compound	symmetry	case	method	remark	result
decomposition of adsorbed CHCNCH to adsorbed CHNC and adsorbed CH on the Ir(111) surface	-	-	RPBE//rev-vdW-DF2	-	Ea from the adsorbed reactant 1.23 eV
the (21-33) twin boundary in hcp Ru	-	-	PBEsol + Landauer transport	the same calculation in r2SCAN missed its lab check	area-specific resistance 0.629 fΩ m²; R̄ 51.1 %; ballistic Landauer conductance per unit area 0.8124 ×10¹⁵ S/m²
a free-standing (101) film of 6 cation layers cut from tetragonal (P42/nmc) Hf0.5Zr0.5O2	-	indexed on a 3.6 × 3.6 × 5.2 Å cell, Hf and Zr in alternate planes, bare, doped with 1 Ti for Hf per 45 Å² cell, dopants in the outermost cation layer	LDA on r2SCAN+rVV10 geometries	the same calculation in r2SCAN+rVV10 missed its lab check; the doped film is only metastable	dopant segregation energy from the center of the film (negative when segregation is favored) 0.186 eV per Ti
(CH3)2NNH2/W(110) adsorption system	-	-	r2SCAN+rVV10//rev-vdW-DF2	the same calculation in rev-vdW-DF2 missed its lab check	chemisorption or physisorption energy (negative if bound) -2.13 eV; E_f [CH4(g)/NH3(g)/H2(g) reference] 1.62 eV
Sr-Zr co-doped wurtzite AlN with 4.17% Sr and 4.17% Zr on the cation sites	-	zero external stress, random alloy modelled by one Al44Sr2Zr2N48 SQS, no domain walls	LDA	not checked against measurements	e33 1.84 C/m²; e31 -0.65 C/m²; e15 -0.40 C/m²; effective e31 of a clamped film -1.34 C/m²
hydrogenated amorphous silicon, with 10% H (modelled as H12Si108)	-	reaction Si-H + H2O → Si-OH + H2 of one molecule with one Si-H bond, at one 1.5 Å bond picked for a low transition state, with the attacked Si bonded to H at 1.50, Si at 2.32, Si at 2.37 and Si at 2.38 Å, and the leaving H to 1 Si, in the product	r2SCAN+rVV10	a learned potential made the glass	atoms-in-molecules (AIM) charge on the Si undergoing attack 0.81 e; Bader charge on the O atom of the molecule -1.44 e
AlN(10-10) with NH2 and H coadsorbed one per site on all first-layer Al and N atoms respectively	-	band of the wag of NH2 bonded to Al and Hf (mixed with the twist of NH2 bonded to Al and Hf; 2 modes per cell) at the reacting site after the step N-H* + Hf(NEtMe)4 → N-Hf(NEtMe)3* + HNEtMe, in-plane cell area of 0.9 nm²	rev-vdW-DF2	the product may have lower forms	intensity-weighted centroid of the harmonic frequencies 847 cm⁻¹
ligand redistribution ScBr3(g) + AlH3(g) → ScHBr2(g) + AlH2Br(g)	-	-	collision-limit rate theory on ωB97M-V//ωB97X-D3(BJ)	not checked against measurements; no saddle was found, and the real rate may be far lower; the pair may be trapped as a complex	log10 per-collision reaction probability (upper bound, 100 °C, high-pressure limit) -6.1; log10 per-collision reaction probability (upper bound, 200 °C, high-pressure limit) -4.4; log10 per-collision reaction probability (upper bound, 300 °C, high-pressure limit) -3.3; log10 per-collision reaction probability (upper bound, 400 °C, high-pressure limit) -2.5
the reaction SiI3* → SiI2* + I* on Ru/Si-terminated CsCl-type RuSi(110)	-	-	RPBE//rev-vdW-DF2	not checked against measurements	reaction energy E_rxn, non-interacting separate adsorbates 0.29 eV
RP-structured Sr2TiO4	-	epitaxial (001) film, -2% in-plane biaxial strain, I4/mmm symmetry	r2SCAN+rVV10	not checked against measurements	Ti effective coordination number 5.9; largest deviation of Ti from its ideal lattice site 0.00 angstrom; largest deviation of O from its ideal lattice site 0.04 angstrom
gaseous TeHBr	-	name: bromohydridotellurium	ωB97M-V//ωB97X-D3(BJ)	-	contribution of tellurium 5p atomic orbitals to the molecular orbital that loses an electron on vertical ionization 83 %; contribution of bromine 4p atomic orbitals to the molecular orbital that loses an electron on vertical ionization 17 %; √⟨r²⟩ of the orbital emptied upon vertical ionization 1.8 angstrom
N on O's site in amorphous In-Ga oxide (In:Ga = 1:5)	-	at an O site originally bonded to Ga at 1.89 Å, Ga at 1.93 Å, Ga at 2.06 Å, Ga at 2.28 Å, Fermi level at the conduction band minimum, against ½N2 and ½O2	HSE06 (relaxed in HSE06)	a learned potential made the glass; not checked against measurements, and a related check on crystals missed; one site in one model; includes a lasting rearrangement of the glass	E^f (q = +1) 6.54 eV
elementary step RhCl(CO)2* + AlI2* → Rh(CO)2* + AlClI2* on Al/Rh-terminated RhAl(110)	-	-	rev-vdW-DF2	this method puts whole depositions too far uphill; a pose with a barely broken bond is lower	reaction energy E_rxn, non-interacting separate adsorbates -0.78 eV
Re2Al	I4/mmm	Re_i defect	PBEsol + transition-state theory with r2SCAN vibrations	the same calculation in r2SCAN missed its lab check on diffusion in compounds; a lower path may exist	base-10 logarithm of the point-defect diffusivity (cm²/s) at 300 °C for migration within the basal plane -8.4
low-k organosilicate glass (SiCOH) with a 1:1 CH3:Si ratio (Si22C22O33H66 supercell)	-	one HF molecule, transition-state geometry, bottleneck of one simulation cell, centered 1.89 Å from the nearest atom of the unperturbed host, shortest guest–host contact 2.02 Å (H···H)	r2SCAN+rVV10	the glass is a bond-switching model; a lower path may be missing; the top is approximate, as no saddle converged	ω_harm of the guest (highest mode, fixed host) 3970 cm⁻¹; harmonic wavenumber ν̃ of the 2nd highest guest mode in a rigid glass matrix 280 cm⁻¹; 3rd highest harmonic frequency from the guest-only partial Hessian 120 cm⁻¹; 4th highest harmonic vibrational wavenumber of the guest in the rigid glass 100 cm⁻¹; 5th highest harmonic vibrational wavenumber of the guest in the rigid glass 70 cm⁻¹
Si(001)-(2×1):H surface, apart from the reacting sites	-	reaction SnCl4(g) → SnCl3* + Cl* (dissociative adsorption) at neighbouring atoms of two dimers in one row (bare Ge and bare Ge), A = 2.36 nm² per surface cell	HSE06-D3(BJ)//r2SCAN+rVV10	not checked against measurements	energy of reaction, from isolated reactants to product -3.09 eV